* NbAl3 [I4/mmm, tetragonal], one He atom captured by the Nb monovacancy, He coordinated by 12 Al: RPBE on rescaled r²SCAN geometries (remark: not checked against measurements) binding energy of interstitial He to the vacancy (positive if they attract, without zero-point energy) 2.77 eV, binding energy of interstitial He to the vacancy (positive if they attract, with zero-point energy from r2SCAN) 2.80 eV
* W [Pm-3n], He trapped at a vacancy, the lowest of the inequivalent W sites, He next to 14 W: r²SCAN+rVV10 on rescaled r²SCAN geometries (remark: not checked against measurements) binding energy of interstitial He to the vacancy (positive if they attract, without zero-point energy) 3.99 eV, binding energy of interstitial He to the vacancy (positive if they attract, with zero-point energy from r2SCAN) 4.00 eV